{"formula": "aluminum nitride", "case": "missing N atom (V_{N}), charge -2, spin 1/2, about Cs symmetry, nucleus: Al with 4 N at 1.86 to 1.90 Å, 5.24 Å from the atom with the most spin, mean of 2 alike", "xc": "HSE06", "²⁷Al quadrupolar coupling constant [MHz]": -3.20, "EFG asymmetry parameter η": 0.58, "spin-up minus spin-down electron count in the atom's Voronoi cell [electrons]": 0.010, "PAW-sphere s spin population of the atom [electrons]": 0.003, "spin-up minus spin-down p occupation in the atom's PAW sphere [electrons]": 0.004, "d-projected spin magnetization within the atom's PAW sphere [electrons]": 0.001}